Computed values

[GGA-PBE] CaPSe3 (P2_1/c, #14): net magnetic moment = 0.00 μB/atom
[HSE] CsF3Nb (Pm-3m, #221): calculated band gap = 2.65 eV
[r2SCAN+U] AlCoNiO4 (P4_122, #91): formation energy = -1.98 eV/atom
[r²SCAN] KAgCaF6 (R-3): largest atomic moment = 0.99 μB, magnetisation = 0.00 T, lead of parallel spins over the best other order = -6 meV per magnetic atom
[G₀W₀@r2SCAN] Li3S4V (P-43m, #215), start: r²SCAN: least direct gap by G0W0 from r2SCAN = 4.36 eV, excess of the least direct gap over the band gap by G0W0 from r2SCAN = 0.27 eV
[r²SCAN] CaInZn (P-62m, #189): net magnetic moment = 0.00 μB/atom
[r2SCAN+rVV10] Ba(OH)2 (barium hydroxide) (P6_3mc, #186): formation energy = -1.88 eV/atom; vs observed: Ba(OH)2 (phase not stated): formation enthalpy = -944.7 kJ/mol (298 K)
[PBE force theorem, mean field] Sr2CrRuO6 (Cmc21), transition: Curie: mean-field Curie temperature by the force theorem = 997 K
[r²SCAN] Cs2P2V (Ibam, #72): density = 3.70 g/cm³, energy above competing phases = -55 meV/atom, cohesive energy = 3.24 eV/atom, states at Fermi level = 0.05 per eV per atom
[r²SCAN] Co2GaY (Pmma, #51): net magnetic moment = 0.00 μB/atom
[r2SCAN+rVV10] Br6PbPt (R-3, #148): volume = 29.5 Å³/atom
[r2SCAN+D4] Ag2Ga3Cl13 (Cm): net magnetic moment = 0.00 μB/atom